| Compound | Case | Theory | Remark | Shortest O–H bond length [Å] | max. O-H bond distance [Å] | Oxygen–hafnium bond length [Å] | H···O distance as donor D in D–H···O [Å] |
|---|---|---|---|---|---|---|---|
| surface-hydroxylated m-HfO2(-111) (2.3 OH_t and 2.3 OH_br per nm²) | surface O atom (bonded to 2 H and Hf; donating an H bond to O; 0.4 Å above the adsorbate-free surface's top heavy atom) beside intact adsorbed hexafluoroacetylacetone (enol), coverage 0.76 per nm² | r2SCAN+rVV10 | at best metastable, as a reacted form is lower; a bond of the surface opens | 0.97 | 0.98 | 2.28 | 1.80 |